First-principles data

- AlCuAt4 in I-4: r2SCAN+rVV10 electric field gradient V_zz at Cu -0.31 ×10²¹ V/m², EFG asymmetry (Cu) 0.00, magnitude of C_Q(Cu) 1.63 MHz, highest Cu NQR frequency 0.816 MHz, electric field gradient V_zz at Al 0.21 ×10²¹ V/m², EFG asymmetry (Al) 0.00
- Zn2Ag3Sc in P6_3/mmc: r²SCAN E_form -0.15 eV/atom